Computed values

According to MACE-MPA-0 (machine-learned potential), AlGaBSb3 (Imm2) has an elastic Debye temperature of 248.2 K. According to DFT (PBEsol), VTiSi (P4/nmm) (-2% uniaxial strain along [100]) (remark: without LO-TO splitting) has a highest zone-center phonon of 414 cm⁻¹. At the DFT (PBEsol) level, TaCuAl (P-62m) shows a volume of 15 Å³ per atom. According to PET-OMAD-S (machine-learned potential), Ga2PdRhTi2 (P-6m2) has a bulk modulus of 155 GPa.